First-principles data

ordered Hf0.5Zr0.5O2 [Pc, no. 7], aluminum–fluorine defect pair (Al(Zr)–F(O)), an ordered alloy, in its lowest form at each charge by HSE06 (remark: not checked against measurements) → E(−/2−) - E_VBM 5.49 eV, pressure coefficient of the (-1/-2) charge transition level with respect to the valence band edge 16 meV/GPa, pressure derivative of the (-1/-2) level depth below the conduction-band minimum -5 meV/GPa
IrCp(CO)2 adsorbed on Ir(211) precovered with 1.6 (Cp) per nm², 1.82 nm² cell by optB88-vdW//rev-vdW-DF2 (remark: the same calculation in rev-vdW-DF2 missed its lab check on clean surfaces; an adsorbate's ring lies on the surface, and has nearly left its metal; a pose with a barely broken bond is lower; an adsorbed state may be short-lived; it may split as it lands) → ΔE_ads relative to the clean surface (positive = weaker adsorption) 0.12 eV
isolated N atom adsorbed on bare α-SiO2(0001) terminated by Si–O–Si siloxane bridges by PBEsol (remark: the same calculation in r2SCAN+rVV10 missed its lab check on barriers; the adatom is metastable, as it's lower once it enters or rearranges the surface) → surface migration energy by the hopping mechanism, easiest direction 0.000 eV, hopping diffusion barrier along the second easiest direction 0.005 eV
sapphire (Al2O3), germanium–zirconium defect pair (Ge(Al)–Zr(Al)), in its lowest form at each charge by HSE06 (remark: not checked against measurements) → ΔV_rel (q = -2, EF = EV) 28.8 Å3, Ω_rel for q = -2 with EF at the conduction-band minimum 12.3 Å3, dE_f/dε_∥ ((001) biaxial strain, tension positive, charge state -2, EF = E_VBM) -1163 meV/%, dE^f/dε under [100] uniaxial tension, charge state -2, EF = EV -408 meV/%
(001)-oriented monoclinic HfO2 after surface hydroxylation (7.6 × 10¹⁴ OH/cm² in bridging sites), surface Hf atom (bonded to 6 O, and to F of the adsorbate; 1.0 Å below the adsorbate-free surface's top heavy atom) beside reacted HF (split into F (on Hf) and H (on O)), coverage 0.95 per nm² by r2SCAN ΔSCF on r2SCAN+rVV10 geometries (remark: its lab check passed, but had no case like this; other products may be lower; less sure for a transition metal in a compound) → Hf 4f7/2 chemical shift referenced to the substrate's own Hf 4f7/2 line 0.43 eV, Hf 4f7/2 initial-state shift vs. the substrate line 0.08 eV, final-state contribution to the Hf 4f7/2 core-level shift relative to the substrate peak 0.35 eV
Ga(OH)2(H2O)-OSn(OH)3 + HF reaction in water (Ga-O cleavage, cluster model of In, Ga, Zn or Sn oxide, e.g. IGZO, ITO), 3 further explicit waters, etchant at 1 mol/L, a path on which the metal first binds the new group by ωB97M-V/C-PCM//B3LYP-D4 (remark: this method missed its lab check; includes the metal's uptake of water; the metal may hold too few waters; forms with a further bridge, which can be much lower, were left out) → ΔGRC relative to isolated reactants (T = 25 °C) -79.6 kJ/mol, ΔG_TS1 vs. isolated reactants (Ga–F bond making plus 3 H transfers, T = 25 °C) -62.6 kJ/mol, G(intermediate) − G(separated reactants) at 25 °C (bond intact, new non-aqua ligand on the metal) -103.3 kJ/mol, Gibbs energy at 25 °C of the second transition state, where the gallium–oxygen bond breaks, referenced to infinitely separated reactants -68.6 kJ/mol, G_rel of the product complex (25 °C, reference: infinitely separated reactants) -78.2 kJ/mol
perovskite BaTiO3 with 1 Bi and 1 Na both substituting for Ba per 8 formula units, lowest arrangement found, stress-free, space group Cm, pseudocubic axes a ≤ b ≤ c by PBEsol (remark: the same calculation in PBEsol on the r2SCAN+rVV10 structure missed its lab check; functionals give different space groups) → electronic dielectric constant along a 6.25, ε^∞_bb 6.25, electronic (ion-clamped) permittivity along c 5.53
wurtzite AlN [P63mc], Si on Al's site next to Zr on Al's site, charge 0, C1 symmetry, local vibrational mode: the only one, mainly a stretch of N-Si by PBEsol at r2SCAN's lattice (remark: may lie within the host's longitudinal optical band) → wave number within the harmonic approximation 899 cm-1
ferroelectric LiTaO3, platinum replacing lithium by r2SCAN with HSE06 band edges (remark: such peaks were too low in GaN) → emission peak energy for radiative hole capture in charge state -1 2.12 eV
MgO [Fm-3m], Al on Mg's site next to interstitial H, charge +1, spin 1/2, about Cs symmetry, nucleus: O with 1 H at 1.91 Å and 6 Mg at 2.06 to 2.18 Å, 1.91 Å from the atom with the most spin, mean of 2 alike by HSE06 (remark: this charge is never the stable one) → l = 1 component of the spin population in the atom's PAW sphere 0.105 electrons
lanthanum-doped ZrO2 in the polar Pca2_1 phase, La on 6.25% of cation sites with compensating V_O on 1.56% of O sites, (001) film at -3% biaxial strain, one quasi-random Zr30La2O63 cell, lowest unconstrained path found for polarization reversal in 32 formula units by HSE06 on r2SCAN+rVV10 geometries (remark: not checked against measurements; the path passes a structure below both polar states) → ferroelectric switching barrier 27.1 meV per formula unit
HfO2:Ti (Pca2₁, Ti on 6.25% of cation sites), clamped to the polar phase's (001) plane at 0% biaxial strain, in its own lowest orientation, one quasi-random Hf30Ti2O64 cell by HSE06 on r2SCAN+rVV10 geometries (remark: not checked against measurements) → computed energy band gap (counting any defect levels) 4.67 eV
aqueous speciation reaction [TeO(OH)2(H2O)] + H3PO4 = [Te(H2PO4)(OH)3] + H2O, ligand, in any protonation state: phosphate by PBE0-D3(BJ)/SMD//B3LYP-D4 with no outer waters (remark: not checked against measurements, and ωB97M-V/SMD's mean absolute error on binding constants is 9.3 log units) → log10(Keq) at T = 25 °C 4.3
cubic BAs, hydrogen at an interstitial site, net spin 0 μB at charge +1 and 1 μB at charge 0 by HSE06 (remark: from an extrapolated curve; such barriers missed their lab check, and real ones can be far lower) → ΔEb for electron capture, q = +1 (classical, from potential energy curves along the configuration coordinate) 0.55 eV
elementary step CH3CH2OH* → CH3CHOH* + H* on F-covered Ru(0001) with 11.8 preadsorbed F atoms per nm², 1.02 nm² cell by rev-vdW-DF2 (remark: this method missed its lab check on clean surfaces' barriers; it binds differently on the clean surface) → coverage-induced shift of the transition-state energy from its clean-surface value, both relative to the gas phase 0.43 eV
initially clean Co(0001) after adsorption of 28.5 H atoms per nm², 0.63 nm² cell by r2SCAN+rVV10 (remark: a lower structure may exist; this method missed its lab check on level shifts) → φ 4.89 eV, modification-induced work function change, ΔΦ -0.18 eV
hexagonal La2O3(0001) hydroxylated to 10.0 OH groups/nm², Mo atom (bonded to 2 O and 2 Cl, and to 2 O of the surface) of intact adsorbed MoO2Cl2, coverage 0.83 per nm² by PBEsol ΔSCF on r2SCAN+rVV10 geometries (remark: its lab check passed, but had no case like this; one of several forms of this termination; the surface is metastable, as it has a lower form; partly dissociated, with a bond stretched by over 18%; its calibration, in a metal, may not carry over; a bond of the surface opens; a little less sure, as it converged slowly; less sure for a transition metal in a compound) → Mo 3d5/2 core-level binding energy (CLBE, from the surface's pre-adsorption vacuum level, aligned to one measured peak) 235.44 eV
amorphous In-Zn oxide (In:Zn = 1:2), O atom (bonded to 4 Zn at 1.95 to 2.04 Å), defect-free, quenched sample 5 by r²SCAN (remark: such values missed their lab check; a learned potential made the glass) → C_Q(¹⁷O) 2.82 MHz, asymmetry ηQ of the quadrupole coupling tensor 0.82
protonolysis reaction Nb(CH3)3Cl2(g) + CH3OH(g) → Nb(CH3O)(CH3)3Cl(g) + HCl(g) by ωB97X-D3(BJ) → Nb-O distance (new bond, first product) 1.84 Å, Mayer bond order (MBO) of the newly formed Nb–O bond in the first product 1.04, Hirshfeld charge of Nb in the first product 0.82 e, length of the newly formed H–Cl bond in the second product 1.28 Å, Mayer's bond order for the new hydrogen-chlorine bond in the second-listed product 0.99
β-Si3N4(0001) with 6.0 NH2 and 6.0 NH per nm², etch step (*N)2(*NH)Si(OCH3) + HCl(g) → (*N)2SiCl(OCH3)···*NH2 (HCl adding across the Si-N back bond (to *NH)), 1.50 nm² cell by r2SCAN+rVV10 (remark: not checked against measurements; a proton is already shared or passed in the adsorbed state) → binding energy of the reactant to the surface (negative if bound) -1.09 eV
atomic Ru adsorbed on Al/Ru-terminated RuAl(110) by rev-vdW-DF2 → net atoms-in-molecules (AIM) charge of the adsorbate -0.73 e, ΔΦ upon adsorption (1 adsorbate per 1.01 nm²) -0.24 eV, highest harmonic vibrational frequency of the adsorbate 206 cm-1
GeS2 (amorphous), reaction S-S + H2O → S-OH + H-S of one molecule with one S-S bond, at one 2.06 Å bond picked for a low transition state, with the attacked S bonded to 1 S and 1 Ge, and the leaving S to 1 S and 1 Ge at an angle of 106° to the bond by r2SCAN+rVV10 (remark: not checked against measurements; a learned potential made the glass) → energy of the pre-reaction complex relative to the gas-phase molecule and the bare glass -0.31 eV
HCOOH* → HCO* + OH* on Mo(321) precovered with 6.3 Br atoms/nm², 1.11 nm² cell by r2SCAN+rVV10//rev-vdW-DF2 (remark: not checked against measurements) → reaction energy with each species adsorbed separately -1.63 eV
O transport along the Σ9 (114) symmetric [1-10]-tilt grain boundary in face-centered cubic Cu by PBEsol (remark: the same calculation in r2SCAN missed its lab check) → energy change on segregation from the lowest-energy site in bulk Cu (negative if energetically favourable) -0.70 eV